First-principles data

| crystal | symmetry | case | theory | remark | result |
|---|---|---|---|---|---|
| Fe5Co | P-3m1 | Zn_Fe center (site 2 of 5), 2.5% Zn-doped | PBEsol | doubtful | degree of spin polarisation around EF 5.46 %; net spin magnetisation per cell 13.05 Bohr magnetons; maximum atom-resolved spin moment 1.610 Bohr magnetons |
| LaIrIn2 | Cmcm | - | SevenNet-l3i5 (machine-learned potential) | - | formation enthalpy -0.59 eV per atom |